DFT results

HCl on F-functionalized α-cristobalite SiO₂(101) (4.9 F per nm²), molecular adsorption, coverage 0.61 nm⁻² by CCSD(T)-corrected RPA+rSE//r2SCAN+rVV10 (remark: not checked against measurements) => adsorption energy (negative if bound) -0.19 eV
gas-phase reaction Ru(dmpd)2 → Ru(dmpd) + dmpd, dmpd: 2,4-dimethylpentadienyl by a collision-limit estimate on PBE0-D3(BJ) (remark: not checked against measurements) => log10 of an upper bound on the high-pressure rate constant in s⁻¹ (200 °C) -26.9, log10 of an upper bound on the high-pressure rate constant in s⁻¹ (300 °C) -18.3, log10 of an upper bound on the high-pressure rate constant in s⁻¹ (400 °C) -12.3